Simulation summary

When a (110) film of Fr2Se (about 15 Å thick, with K for the outermost Fr) is calculated with PBEsol, the VBM depth below vacuum is 3.62 eV.
We ran PBEsol on a $\mathrm{Ga_{Ge}}^{0}$ center in trigonal GaYGe (#156) (24 atoms per supercell) and found that its density of states N(E) averaged over approximately E$_F$ ± 0.4 eV is 0.226 states/eV per atom.
When a cubic CoMnVSi(110) slab (#216) (film thickness 4.0 Å) is calculated with r²SCAN (remark: doubtful), the theoretical band gap is 0.00 eV.
We ran r²SCAN on a $\mathrm{Vac_{Hf}}^{0}$ center in rhombohedral FeV$_3$Hf$_2$ (#166) (24-atom simulation cell, with respect to the elemental phases) and found that its formation enthalpy is 5.11 eV.